First-principles data

1. LiCr₂AsO₆ [R3]: r2SCAN+U density 5.00 g/cm³, energy above competing phases 47 meV/atom